- isolated slab with 8 metal-atom layers built from bulk ferroelectric Pca21 Hf0.5Zr0.5O2 in the (101) orientation, polar axis c, Hf and Zr in alternate planes, with 3 NH3 taken up on each face per 37 Å² cell: one-shot HSE06 on r2SCAN+rVV10 orbitals and geometries (remark: not checked against measurements; the bare film is only metastable; it may have no barrier to the lower form; some molecules are loosely bound and turn easily; sensitive to the arrangement of H; only metastable) change in ionization potential relative to the bare film (from the bulk VBM, averaged over both surfaces) -1.73 eV